Simulation summary

Compound	Space group	Case	Functional	Remark	Lowest eigenvalue of the elastic dipole tensor in charge state 0 (positive for lattice expansion) [eV]	Intermediate eigenvalue of the elastic dipole tensor in charge state 0 (positive for lattice expansion) [eV]	Largest principal value of the elastic dipole tensor in charge state 0 (positive for lattice expansion) [eV]
4H-carborundum	No. 186	defect pair of O incorporated on the C sublattice and Al incorporated on the Si sublattice, lowest formation energy configuration for each q	hybrid DFT (HSE06)	not checked against measurements	1.3	2.3	15.0